Calculated properties

At the PET-OMAD-S+D3(BJ) (machine-learned potential) level, W3MoS8 [P-6m2] (+4.5% biaxial strain in the (0001) plane, other dimensions held) shows an energy relative to the unstrained cell of 61.97 meV/atom and a mean in-plane stress, positive in tension of 12.24 GPa.
At the PET-MAD-S 1.6+D3(BJ) (machine-learned potential) level, Mo4S5Se3 [Cm] (-1.2% biaxial strain in the (100) plane) shows an energy relative to the unstrained cell of 4.565 meV/atom and a mean in-plane stress, positive in tension of -3.267 GPa.
According to LDA, SnPbO2 [P4mm] (-4.5% biaxial strain in the (001) plane) has an energy relative to the unstrained cell of 39.25 meV/atom and a mean in-plane stress, positive in tension of -8.160 GPa.
According to GGA-PBE, GeSi2N4 [P21/m] (+1% biaxial strain in the (100) plane, other dimensions held) has an energy relative to the unstrained cell of 3.442 meV/atom and a mean in-plane stress, positive in tension of 5.017 GPa.
According to GGA-PBE, Rb2ClBr [P4/mmm] (+3% biaxial strain in the (001) plane, other dimensions held) has an energy relative to the unstrained cell of 7.227 meV/atom and a mean in-plane stress, positive in tension of 1.060 GPa.
At the MEAM (force field) level, AlN (+2% uniaxial strain along [0001]) shows an energy relative to the unstrained cell of 3.204 meV/atom and a uniaxial stress, positive in tension of 5.017 GPa.
At the GGA-PBEsol level, W3MoO12 [P4] (-1% biaxial strain in the (001) plane) shows an energy relative to the unstrained cell of 1.610 meV/atom and a mean in-plane stress, positive in tension of -1.603 GPa.
At the GGA-PBEsol level, SnSi2O6 [C2] (+1% uniaxial strain along [001]) shows an energy relative to the unstrained cell of 0.171 meV/atom and a uniaxial stress, positive in tension of 0.606 GPa.
At the AM05 level, 4H-ZnS (+1.6% biaxial strain in the (0001) plane, other dimensions held) shows an energy relative to the unstrained cell of 5.553 meV/atom and a mean in-plane stress, positive in tension of 2.893 GPa.
At the LDA level, CdSnSbBi [Pmm2] (-3% biaxial strain in the (100) plane) (remark: doubtful: it relaxed to a cell whose proportions differ from the given one's by over 8%) shows an energy relative to the unstrained cell of 10.77 meV/atom and a mean in-plane stress, positive in tension of -2.241 GPa.
According to PET-OMAD-S (machine-learned potential), ZrVSi2 [Pmn21] (+3.6% shear strain between [001] and [010]) has an energy relative to the unstrained cell of 7.390 meV/atom and a shear stress of 4.286 GPa.
At the SevenNet-l3i5 (machine-learned potential) level, In2AsSb [P3m1] (+1% biaxial strain in the (0001) plane) shows an energy relative to the unstrained cell of 1.451 meV/atom and a mean in-plane stress, positive in tension of 0.704 GPa.
At the PET-OMat-S (machine-learned potential) level, Fe3CoB4 [Pm] (+1.5% uniaxial strain along [010]) shows an energy relative to the unstrained cell of 1.705 meV/atom and a uniaxial stress, positive in tension of 4.425 GPa.
At the r²SCAN level, Mg3SeTe2 [Imm2] (+0.75% biaxial strain in the (010) plane) shows an energy relative to the unstrained cell of 0.741 meV/atom and a mean in-plane stress, positive in tension of 0.522 GPa.
At the GGA-PBEsol level, GaAlP2 [Pmn21] (+3% biaxial strain in the (001) plane) shows an energy relative to the unstrained cell of 14.04 meV/atom and a mean in-plane stress, positive in tension of 3.631 GPa.
According to CHGNet 0.3.0 (machine-learned potential), Ni4In7Sb [R3m] (+2.4% biaxial strain in the (0001) plane, other dimensions held) has an energy relative to the unstrained cell of 11.43 meV/atom and a mean in-plane stress, positive in tension of 3.482 GPa.
According to GGA-PBEsol, Cd5HgS6 [Cm] (+1% biaxial strain in the (001) plane) has an energy relative to the unstrained cell of 1.326 meV/atom and a mean in-plane stress, positive in tension of 0.989 GPa.
According to Tersoff (force field), Ge3Si5 [Cm] (+1.5% biaxial strain in the (100) plane) has an energy relative to the unstrained cell of 5.181 meV/atom and a mean in-plane stress, positive in tension of 2.452 GPa.
According to vdW-DF-cx, BN [P63/mmc] (+2% biaxial strain in the (0001) plane, other dimensions held) has an energy relative to the unstrained cell of 22.51 meV/atom and a mean in-plane stress, positive in tension of 19.84 GPa.
At the GGA-PBEsol level, ScInYGaN4 [P2/m] (-1.6% uniaxial strain along [100]) shows an energy relative to the unstrained cell of 2.929 meV/atom and a uniaxial stress, positive in tension of -4.646 GPa.
At the GGA-PBE level, PtNiGeSi [P21] (+1% biaxial strain in the (100) plane) (remark: doubtful: it includes the strain energy of another functional's geometry) shows an energy relative to the unstrained cell of -2.380 meV/atom.
At the PET-OMAD-S (machine-learned potential) level, CSi3 [P3m1] (-1.2% uniaxial strain along [0001]) shows an energy relative to the unstrained cell of 1.761 meV/atom and a uniaxial stress, positive in tension of -3.330 GPa.
According to MACE-MPA-0 (machine-learned potential), TaVO4 [Cmmm] (+1.6% biaxial strain in the (001) plane) has an energy relative to the unstrained cell of 5.145 meV/atom and a mean in-plane stress, positive in tension of 4.393 GPa.
At the GGA-PBEsol level, ilmenite-type ZnSnO3 [R-3] (+0.5% biaxial strain in the (10-10) plane) shows an energy relative to the unstrained cell of 0.314 meV/atom and a mean in-plane stress, positive in tension of 1.123 GPa.
At the PET-OMat-S (machine-learned potential) level, Ge3Si3N8 [P-6] (+1.6% biaxial strain in the (0001) plane, other dimensions held) shows an energy relative to the unstrained cell of 8.629 meV/atom and a mean in-plane stress, positive in tension of 7.276 GPa.
According to EAM (force field), TiTa [Cmmm] (-2.4% uniaxial strain along [100]) has an energy relative to the unstrained cell of 2.080 meV/atom and a uniaxial stress, positive in tension of -1.517 GPa.
At the SevenNet-0+D3(BJ) (machine-learned potential) level, RbKSn2O3 [R-3m] (+1% biaxial strain in the (0001) plane) shows an energy relative to the unstrained cell of 1.259 meV/atom and a mean in-plane stress, positive in tension of 0.900 GPa.
At the PET-OMat-S (machine-learned potential) level, RuCo3GeSi3 [R3] (+1.5% biaxial strain in the (0001) plane, other dimensions held) shows an energy relative to the unstrained cell of 7.073 meV/atom and a mean in-plane stress, positive in tension of 6.087 GPa.
At the r²SCAN level, a two-dimensional crystal of Ga4SeS3 (+1.6% uniaxial strain in its plane, at right angles to a shortest lattice vector) shows an energy relative to the unstrained cell of 1.639 meV/atom and a uniaxial stress, positive in tension of 1.262 N/m.
At the PW91 level, Sn4CuAu3 [P-3m1] (-1% biaxial strain in the (0001) plane) (remark: doubtful: it includes the strain energy of another functional's geometry) shows an energy relative to the unstrained cell of 2.788 meV/atom.
According to PBE+D3(BJ), ZrSnS2Se2 [P2/m] (+1.5% biaxial strain in the (100) plane) has an energy relative to the unstrained cell of 3.236 meV/atom and a mean in-plane stress, positive in tension of 1.627 GPa.
At the PET-OMat-S (machine-learned potential) level, In2Al4PAs5 [P3m1] (+5.4% shear strain between [1-100] and [11-20]) shows an energy relative to the unstrained cell of 4.090 meV/atom and a shear stress of 1.186 GPa.